Calculated properties

| formula | symmetry | method | remark | energy of mixing from Ti2Cd and Ti2Cu in the I4/mmm structure [meV/atom] |
|---|---|---|---|---|
| Ti-Cd-Cu compound Ti6Cd2Cu | Fmmm | DFT-r2SCAN | doubtful: the cell and its end members may not have kept one structure | 46.80 |